Calculated properties

When CaAuInAl (C2/m) is calculated with r2SCAN meta-GGA, the ħω_p is 4.41 eV, the root mean square (RMS) electron velocity on the Fermi surface is 7.21 ×10⁵ m/s, the λ × ρ_0 is 19.8 ×10⁻¹⁶ Ω m², the plasma frequency along the direction where it is lowest is 3.94 eV, the Drude plasma energy (maximum over directions) is 5.13 eV and the product of bulk resistivity and mean free path (ρ_0λ) along the optimal axis is 15.4 ×10⁻¹⁶ Ω m².
When Sc5Cu2Bi intermetallic (I4/mcm) is calculated with r2SCAN meta-GGA, the Sc 3d projected DOS at the Fermi level (states/eV per Sc atom) is 1.24, the Cu 3d projected DOS at the Fermi level (states/eV per Cu atom) is 0.10, the Bi 6s projected DOS at the Fermi level (states/eV per Bi atom) is 0.007 and the Bi 6p projected DOS at the Fermi level (states/eV per Bi atom) is 0.16.
We ran r²SCAN+rVV10 on C4H5N5O2 (P21/c) and found that its calculated smallest direct band-gap energy E_g,dir is 4.18 eV.
We ran r²SCAN+rVV10 on C11H10Cl2N2 (Cc) and found that its C 2p PDOS per atom integrated over occupied states is 2.8, its C 2p-band center vs. VBM (occupied states) is -5.40 eV, its H 1s PDOS per atom integrated over occupied states is 0.7, its H 1s-band center vs. VBM (occupied states) is -6.27 eV, its N 2p PDOS per atom integrated over occupied states is 3.7 and its N 2p-band center vs. VBM (occupied states) is -4.59 eV.
We ran r²SCAN+rVV10 on Rb2PbSnBr6 (P21/c) and found that its cell volume per atom is 36.2 A^3/atom.
We ran r²SCAN+U+rVV10 on nickel cobalt oxide (NiCo3O8) (R-3m) and found that its energy separation to the next valence band of the same spin is 0.02 eV.
We ran r2SCAN meta-GGA on Y2Pd5Zn2In intermetallic (P4/mbm) and found that its V_zz(In) is 3.36 ×10²¹ V/m², its electric field gradient asymmetry η at the indium nucleus is 0.00, its magnitude of C_Q(In) is 62.7 MHz and its In NQR frequency ν_NQR (highest line) is 10.4 MHz.
We ran r²SCAN+rVV10 on Y4SbTe3 (Pm-3m) and found that its average Bader charge of Y is 1.66 e, its average Bader charge of Sb is -1.89 e and its average Bader charge of Te is -1.59 e.